Calculated properties

[GLLB-SC] w-BN [P63mc], -1.6% uniaxial strain along [11-20]: calculated electronic band gap = 7.57 eV [experiment: unstrained BN (hexagonal (h-BN), P63/mmc): band gap = 5.8 eV (reflection)]